Ga₃InAs₄ with +1.7% applied strain by HSE with spin-orbit coupling, exact exchange interpolated by composition => energy of the lowest X or L valley above the Γ valley 0.595 eV
AlIn₃Sb₄ with −2% applied strain by HSE with spin-orbit coupling, exact exchange interpolated by composition => energy of the lowest X or L valley above the Γ valley 0.248 eV